DFT results

When a neutral nickel-on-zirconium antisite defect (Ni_Zr) (next to 5 As, 1 Ni and 4 Pd) in Zr3Pd3NiAs4 (Pm) (pure-element reservoirs, 33-atom supercell) is calculated with HSE06 (remark: doubtful: it includes the strain energy of another functional's geometry), the ΔEf is 3.6 eV.

When MgZr3Ti2 (P4/mmm) is calculated with GGA-PBEsol, the bulk modulus B0 is 83 GPa.

We ran r²SCAN+SOC on the (10-10) facet of Sc4RuZnGa2 (R-3m) (5.3 Å thin film) and found that its computed bandgap is 0.0 eV.

When a neutral missing selenium atom (V_Se) (next to 2 Cu and 2 Pd) in PdCu2Se4 (Imma) (28 atoms/cell) is calculated with r²SCAN, the density of states within about 0.4 eV of the Fermi energy is 0.579 states/eV per atom.

When the (010) facet of orthorhombic CoSe2 (Pnnm) (17.2 Å thin film) is calculated with BEEF-vdW, the density of states within about 0.2 eV of the Fermi energy is 0.623 states/eV per atom.

When Mg2Au9 (P-1) is calculated with r²SCAN, the a is 4.095 angstrom, the length of lattice vector b is 6.520 angstrom and the unit-cell parameter c is 7.710 angstrom.

When the (001) facet of Sr2Sn (Pnma) (15.0 Å thin film) is calculated with r²SCAN+D3(BJ), the surface energy is 0.7 J m⁻².

When the (001) surface of CaGeO3 perovskite (Pnma) (10.5 Å film) is calculated with HSE06, the IP is 7.2 eV.